Crystal	Case	Theory	Remark	Result
Rh(111) clean surface	reaction OMe* → H2C=O* + H* (ligand's decomposition on a metal; following MeOH → OMe* + H), periodic surface cell, 0.99 nm²	r2SCAN+rVV10	r2SCAN+rVV10's magnetism here may be an artefact	d(C–H) at the TS (bond cleaved) 1.49 Å; lower bound on the imaginary frequency of the transition state 787 cm-1
otherwise H-terminated Si(110)	reaction CH3* + H* → CH4(g) (recombinative desorption) at two top atoms that face each other across a trough (Si-CH3 and Ge-H), slab area 1.25 nm² per cell	r2SCAN+rVV10	-	TS bond length of the new C-H bond 1.29 Å; TS bond length of the scissile Si-C bond 2.28 Å; TS bond length of the scissile Ge-H bond 1.97 Å; lower bound on the imaginary frequency of the transition state 846 cm-1